compound	space group	functional	remark	result
ScLiS₂	No. 160	PBEsol	without LO-TO splitting	top optical phonon 455 cm-1
Cr₃B₄	No. 71	PBEsol	-	density of states within about 0.2 eV of the Fermi level 0.643 states/eV per atom